Simulation summary

According to HSE06+D3(BJ), a 2D form of TaBSe in R-3m (layer number N = 1) (remark: doubtful: it includes the strain energy of another functional's geometry) has a ΔH<sub>f</sub> of -0.9 eV per atom. According to r2SCAN+SOC, CuPdSrGe₂ in I4̄m2 (remark: doubtful: it includes the strain energy of another functional's geometry) has a ΔH<sub>f</sub> of -0.6 eV per atom. At the r2SCAN level, Ga<sub>2</sub>Al<sub>2</sub>Sb<sub>3</sub>P in Pm (remark: doubtful: it includes the strain energy of another functional's geometry) shows a ΔH<sub>f</sub> of -0.3 eV per atom. At the r2SCAN+rVV10 level, CaNi2O5 in Cmcm (remark: not the ground state) shows a ΔH<sub>f</sub> of -1.3 eV per atom.